Computed values

monoclinic hafnium oxide, Nb_{Hf}-Sc_{Hf}, charge +1, spin 1/2, about C1 symmetry, nucleus: Hf with 7 O at 2.05 to 2.23 Å, 2.23 Å from the atom with the most spin by PBEsol on HSE06 geometries → site spin magnetisation (Voronoi-cell integration) -0.009 electrons
layered hexagonal (held flat) AlN with Sr on 4.17% of the cation sites and Hf on 4.17% of the cation sites, stress-free, one quasi-random Al44Sr2Hf2N48 cell by r2SCAN+rVV10 → ECN of Al 4.5, mean bond length at Al sites 1.953 angstrom, ECN of Sr 5.0, mean bond length at Sr sites 2.304 angstrom, ECN of Hf 4.8, mean bond length at Hf sites 2.089 angstrom